{"compound": "Gd16O23", "space_group": "P1", "method": "r²SCAN", "remark": "the magnetic order is undecided", "net magnetic moment [μB/atom]": 0.36}
{"compound": "Er2LuC2", "space_group": "P21/m", "method": "r²SCAN", "remark": "4f moments left out; the magnetic order is undecided", "net magnetic moment [μB/atom]": 0.20}
{"compound": "Ga1 Sc1 Zn2", "space_group": "Pnma, no. 62", "method": "r²SCAN", "net magnetic moment [μB/atom]": 0.00}
{"compound": "Co1 Ga1 Sb2", "space_group": "P-1, no. 2", "method": "r2SCAN+rVV10", "net magnetic moment [μB/atom]": 0.07}
{"compound": "CuInAlTe4", "space_group": "P1", "method": "r2SCAN+rVV10", "net magnetic moment [μB/atom]": 0.00}
{"compound": "Mo1 N5 Ti3", "space_group": "I-4, no. 82", "method": "r²SCAN", "net magnetic moment [μB/atom]": 0.00}
{"compound": "Lu2MnO4", "space_group": "Cccm", "method": "r2SCAN+U", "net magnetic moment [μB/atom]": 0.00}
{"compound": "AcS2", "space_group": "C2/m", "method": "r²SCAN", "net magnetic moment [μB/atom]": 0.00}